Calculated properties

the gas-phase reaction Hf(CH3)2Cp2 + Si(NH2)4 → Hf(NHSi(NH2)3)(CH3)2Cp + CpH, second reactant: a molecular model of an amino group; surface modeled: silicon nitride by ωB97X-D3(BJ) (remark: the new group bends back onto the metal, which a surface may not allow) → ΔS_r(T = 298 K, P = 1 bar) 14.3 J/(mol K), zero-point energy difference (products minus reactants) -3.5 kJ mol⁻¹
exchange reaction SiH2Cl2(g) + Al(CH3)3(g) → SiH2ClCH3(g) + Al(CH3)2Cl(g) by ωB97X-D3(BJ) → ΔS_r(T = 298 K, P = 1 bar) 6.9 J/(mol K), zero-point energy difference (products minus reactants) 4.1 kJ mol⁻¹
reaction In(CH3)3(g) + SiH2Cl2(g) → In(SiHCl2)(CH3)2(g) + CH4(g) by ωB97X-D3(BJ) → ΔS_r(T = 298 K, P = 1 bar) -16.5 J/(mol K), zero-point energy difference (products minus reactants) 5.1 kJ mol⁻¹
the gas-phase abstraction IrCl3 + H → IrCl2 + HCl by ωB97X-D3(BJ) → ΔS_r(T = 298 K, P = 1 bar) 16.1 J/(mol K), zero-point energy difference (products minus reactants) 14.4 kJ mol⁻¹